At the r2SCAN on r2SCAN+rVV10 geometries level, the reaction Si-N + CH3OH → Si-OCH3 + H-N of one molecule with one Si-N bond in H-containing amorphous SiBCN (8 at.% H, simulated as Si28B24N54C8H10) (for one representative 1.79 Å Si–N bond, attacked Si coordinated by 4 N, leaving N by 3 Si, at 114° and 132° to the breaking bond) (remark: barely checked against measurements; the glass is a bond-switching model; other bonds change too; this glass's gap and easiest reactions may be those of defects; probably about 0.2 eV too low, to judge by coupled cluster on molecules; the attacked bond doesn't fully break) shows a barrier height ΔE‡ relative to the infinitely separated molecule and glass of 3.30 eV and an ETS − E(lowest state of the molecule beside the bond) of 3.55 eV.